Simulation summary

non-defect Ga-O bond near the interface of a-InGa3Zn2O8 covered by a-HfO2, 2.2 Å into the amorphous InGa3Zn2O8 from interface 1, total charge 0, reaction: Ga-O + NH3 → Ga-NH2 + H-O | hybrid DFT (HSE06) (remark: one path at one site in one model; an end point may not be fully relaxed; the end is hardly a minimum; the products have a lower arrangement; not checked against measurements) | final-state energy relative to the isolated neutral site and gas-phase NH3 1.65 eV
a regular Ga-O bond near the interface of amorphous Al2O3 on amorphous In3GaZn2O8, 0.4 Å into the amorphous Al2O3 from interface 1, total charge 0, reaction: Ga-O + NH3 → Ga-NH2 + H-O | r²SCAN+rVV10 (remark: one path at one site in one model; the products have a lower arrangement; not checked against measurements) | final-state energy relative to the isolated neutral site and gas-phase NH3 1.31 eV